Calculated properties

B4PAsBiSb in Pm by mBEEF (remark: doubtful: it includes the strain energy of another functional's geometry) -> excess enthalpy over a mechanical mixture of R3m B$_{4}$PAsSb$_{2}$ and R3m B$_{4}$PAsBi$_{2}$ 2.347 meV/atom